DFT results

* AlNaRb2As2 (space group Ibam): HSE06 hybrid DFT calculated band gap 1.83 eV
* langbeinite-type Mo3Mg2Tl2O12: HSE06 hybrid DFT calculated band gap 5.23 eV
* In3CrS6 (space group R3): r2SCAN meta-GGA calculated band gap 1.62 eV
* AgPd5Y2 (space group Pbam): r2SCAN meta-GGA calculated band gap 0.00 eV
* Cu2RuHf3 (space group P4/mmm): r2SCAN meta-GGA calculated band gap 0.00 eV
* Tl2Cs3Br7 (space group I4/mmm): r2SCAN+rVV10 calculated band gap 0.00 eV
* VLiSeS (space group P-3m1): HSE06 hybrid DFT calculated band gap 1.39 eV
* Zr3Hf2CaN6 (space group C2/m): r2SCAN meta-GGA calculated band gap 0.00 eV
* oxygen (space group Fmmm): HSE06 hybrid DFT calculated band gap 4.38 eV
* Ti2LaKO6 (space group C2/c): r2SCAN meta-GGA calculated band gap 4.59 eV
* CsCmO2 (space group P63/mmc): r2SCAN meta-GGA calculated band gap 2.22 eV
* Se2S (space group P1): r2SCAN+rVV10 calculated band gap 1.72 eV